Simulation summary

rev-vdW-DF2 on r2SCAN+rVV10 geometries predicts that one Ne atom in HfSiO$_{4}$ glass (at one cell's limiting aperture, a ring window of 3 Hf, 4 Si and 7 O atoms, centered 1.46 Å from the closest atom of the undeformed glass, nearest contact Ne–O 2.32 Å) (remark: not checked against measurements; a learned potential made the glass; the top is approximate, as no saddle converged) has a permeation energy barrier ΔE$_{perm}$ (top of the easiest pathway through the glass, with the free gas as zero) of 1.38 eV and a diffusion barrier (highest point on the lowest-barrier path through the glass, relative to the lowest-energy site) of 1.50 eV.